{"compound": "tetragonal RbK2OCl", "space_group": "P4/mbm, No. 127", "method": "DSH", "calculated smallest direct gap [eV]": 4.371}
{"compound": "L12 titanium trialuminide", "space_group": "Pm-3m, No. 221", "method": "PBEsol+DMFT", "largest lasting moment of a d shell in the paramagnet [μB]": 0.178, "largest instantaneous moment of a d shell [μB]": 1.656, "mass enhancement of the quasiparticles": 1.132}
{"compound": "trigonal BaSi2", "space_group": "P-3m1", "system": "+0.75% biaxial strain in the (10-10) plane", "method": "HSE06 hybrid DFT", "lowest optical phonon at the zone centre (negative if imaginary) [cm⁻¹]": 136.6}
{"compound": "monoclinic In5Al3P8 (indium aluminum phosphide)", "space_group": "Cm, No. 8", "system": "lattice fixed to that of In5Al3As8", "method": "MACE-MPA-0 (machine-learned potential)", "remark": "without LO-TO splitting", "highest zone-center phonon [cm⁻¹]": 355}